Compound	Symmetry	Functional	N(E) within ~0.2 eV of EF [states/eV per atom]
HfWTi3C5 (hafnium tungsten titanium carbide)	R3m	LAK	0.199